Calculated properties

MgBeSn₂P₄ [I4̄, No. 82], (101) surface plane; r2SCAN meta-GGA (remark: may be polar); surface formation energy: 1.03 J m⁻²